{"compound": "MnSiSb2(11-20)", "space_group": "P3m1, trigonal", "system": "6.0 Å thick film", "method": "DFT-LDA", "remark": "doubtful: it includes the strain energy of another functional's geometry", "surface energy [J/m²]": 0.5}
{"compound": "face-centered cubic iridium(111)", "system": "4.5 Å thick film", "method": "BLYP", "remark": "doubtful: it includes the strain energy of another functional's geometry", "surface energy [J/m²]": 1.5}
{"compound": "SrIn2As2", "space_group": "P63/mmc", "system": "(11-20) surface, 6.5 Å film", "method": "DFT (PBE)", "surface energy [J/m²]": 0.7}
{"compound": "BAlAsSb", "space_group": "P3m1", "system": "(11-20) surface, 5.6 Å film", "method": "PET-MAD-S 1.6 (machine-learned potential)", "surface energy [J/m²]": 0.1}
{"compound": "MgMnS2", "space_group": "Cm", "system": "(010) surface, 7.3 Å film", "method": "SevenNet-0 (machine-learned potential)", "remark": "not the ground state", "surface energy [J/m²]": 0.3}
{"compound": "rubidium silver hafnium telluride RbAgHfTe3", "space_group": "P2_1/m, monoclinic", "system": "(010) surface plane, 6.3 Å thick film", "method": "DFT (PBE)", "remark": "doubtful: it includes the strain energy of another functional's geometry", "surface energy [J/m²]": 0.3}
{"compound": "platinum(110)", "space_group": "Fm-3m, cubic", "system": "8.4 Å thick film", "method": "r2SCAN meta-GGA", "remark": "doubtful: it includes the strain energy of another functional's geometry", "surface energy [J/m²]": 2.1, "experimental value": "Pt (Fm-3m): mean surface energy = 2.28 J/m² (at the melting point)"}
{"compound": "monoclinic KO3Cl", "space_group": "P21/m", "system": "(010) surface, 8.4 Å film", "method": "PET-MAD-S 1.6 (machine-learned potential)", "surface energy [J/m²]": 0.2}
{"compound": "intermetallic Pd7Ga3(010)", "space_group": "C2/m, monoclinic", "system": "6.2 Å thick film", "method": "vdW-DF", "remark": "doubtful: it includes the strain energy of another functional's geometry", "surface energy [J/m²]": 1.2}
{"compound": "intermetallic SrAg2(110)", "space_group": "Imma, orthorhombic", "system": "4.0 Å thick film", "method": "DFT (PBEsol)", "surface energy [J/m²]": 0.8}
{"compound": "ordered ZnS0.75Se0.25(11-20)", "space_group": "P3m1, trigonal", "system": "9.6 Å thick film", "method": "DFT (PBEsol)", "surface energy [J/m²]": 0.4}
{"compound": "PbCdSeTe(11-20)", "space_group": "R3m, rhombohedral", "system": "8.5 Å thick film", "method": "PET-OMAD-S (machine-learned potential)", "surface energy [J/m²]": 0.3}
{"compound": "α-quartz SiO2", "space_group": "P3221", "system": "(0001) surface, 5.5 Å film", "method": "PBE+D3(BJ)", "remark": "doubtful: it includes the strain energy of another functional's geometry", "surface energy [J/m²]": 2.2, "experimental value": "SiO2 (quartz, P3121): mean surface energy = 0.78 J/m² (powder)"}
{"compound": "molybdenum chromium nitride Mo3CrN4", "space_group": "P-3m1, trigonal", "system": "(10-10) surface plane, 7.4 Å thick film", "method": "r2SCAN meta-GGA", "remark": "doubtful", "surface energy [J/m²]": 2.3}
{"compound": "platinum palladium silicide PtPdSi2", "space_group": "Pmn2_1, orthorhombic", "system": "(100) surface plane, 5.4 Å thick film", "method": "MACE-MPA-0 (machine-learned potential)", "surface energy [J/m²]": 1.4}
{"compound": "intermetallic PdAuAl4(11-20)", "space_group": "R-3m, rhombohedral", "system": "6.4 Å thick film", "method": "PW91", "remark": "doubtful: it includes the strain energy of another functional's geometry", "surface energy [J/m²]": 1.2}
{"compound": "cubic Na3SbSe4", "space_group": "I-43m", "system": "(001) surface, 11.1 Å film", "method": "MACE-MPA-0 (machine-learned potential)", "surface energy [J/m²]": 0.2}
{"compound": "titanium(III) oxyfluoride(0001)", "space_group": "R-3m, rhombohedral", "system": "5.8 Å thick film", "method": "DFT (PBE)", "remark": "doubtful: it includes the strain energy of another functional's geometry", "surface energy [J/m²]": 0.1}
{"compound": "BiSb", "space_group": "R3m", "system": "(11-20) surface, 9.0 Å film", "method": "LAK", "remark": "doubtful: it includes the strain energy of another functional's geometry", "surface energy [J/m²]": 0.3}
{"compound": "B2 CoAl", "space_group": "Pm-3m", "system": "(110) surface, 6.0 Å film", "method": "SevenNet-0 (machine-learned potential)", "surface energy [J/m²]": 2.1}
{"compound": "gallium aluminum phosphide GaAl2P3", "space_group": "Imm2, orthorhombic", "system": "(010) surface plane, 11.6 Å thick film", "method": "DFT (PBEsol)", "surface energy [J/m²]": 1.0}
{"compound": "intermetallic TiAu3(100)", "space_group": "I4/mmm, tetragonal", "system": "4.3 Å thick film", "method": "EAM (force field)", "surface energy [J/m²]": 1.1}
{"compound": "indium gallium aluminum phosphide In3Ga2AlP6", "space_group": "C2, monoclinic", "system": "(100) surface plane, 18.0 Å thick film", "method": "DFT (PBE)", "remark": "doubtful: it includes the strain energy of another functional's geometry", "surface energy [J/m²]": 0.7}
{"compound": "fcc silver(111)", "system": "12.0 Å thick film", "method": "DFT (PBEsol)", "remark": "doubtful: it includes the strain energy of another functional's geometry", "surface energy [J/m²]": 1.0, "experimental value": "Ag (Fm-3m): mean surface energy = 1.14 J/m²"}
{"compound": "niobium tungsten chromium nitride Nb2WCrN2", "space_group": "P4mm, tetragonal", "system": "(110) surface plane, 8.7 Å thick film", "method": "r2SCAN meta-GGA", "remark": "doubtful", "surface energy [J/m²]": 2.4}
{"compound": "ordered Ge0.5Si0.5O2(100)", "space_group": "Pmn2_1, orthorhombic", "system": "4.2 Å thick film", "method": "PET-MAD-S 1.6 (machine-learned potential)", "surface energy [J/m²]": 2.4}
{"compound": "rock-salt YN", "space_group": "Fm-3m", "system": "(110) surface, 8.6 Å film", "method": "revPBE", "remark": "doubtful: it includes the strain energy of another functional's geometry", "surface energy [J/m²]": 2.2}
{"compound": "tantalum phosphide TaP4", "space_group": "P4/mmm, tetragonal", "system": "(101) surface plane, 5.4 Å thick film", "method": "DFT (PBE)", "remark": "doubtful: it includes the strain energy of another functional's geometry", "surface energy [J/m²]": 0.6}
{"compound": "TaNbTe8", "space_group": "P422", "system": "(100) surface, 6.6 Å film", "method": "PET-MAD-S 1.6 (machine-learned potential)", "surface energy [J/m²]": 0.1}
{"compound": "TiHfCN(11-20)", "space_group": "R3m, rhombohedral", "system": "9.4 Å thick film", "method": "SevenNet-l3i5 (machine-learned potential)", "surface energy [J/m²]": 2.8}
{"compound": "titanium zinc telluride TiZnTe4", "space_group": "P2/m, monoclinic", "system": "(100) surface plane, 11.8 Å thick film", "method": "DFT-LDA", "remark": "doubtful: it includes the strain energy of another functional's geometry", "surface energy [J/m²]": 0.2}
{"compound": "intermetallic Al2CoCu(110)", "space_group": "P4/mmm, tetragonal", "system": "8.0 Å thick film", "method": "r2SCAN meta-GGA", "remark": "doubtful: it includes the strain energy of another functional's geometry", "surface energy [J/m²]": 1.8}